Simulation summary

formula, space group, system, method, remark, "equilibrium activation energy of diffusion by Hf vacancies, from its most stable site (Hf-rich) [eV]", "equilibrium activation energy of diffusion by Hf vacancies, from its most stable site (C-rich) [eV]"
HfC, Fm-3m, "dissolved Ag, rich limits set by the pure elements or spontaneous vacancies, ignoring other compounds", r2SCAN, this method missed its lab check; this route is in doubt, 14.70, 10.37